{"formula": "Ga hopping along Ge(for Si³⁺)-O-Si⁴⁺ at a Si(001)/SiO2 interface, model B (across 25: Si-O-Si 153°)", "xc": "PET-MAD (a learned potential)", "energy change in the hop [eV]": 0.412, "migration barrier [eV]": 0.98}
{"formula": "a (11-22) grain boundary in Ru with O in hole 2 and O in hole 3", "xc": "PET-MAD (a learned potential)", "segregation energy per defect [eV]": -1.46, "boundary energy [J/m²]": -1.43, "excess volume [Å]": 0.727}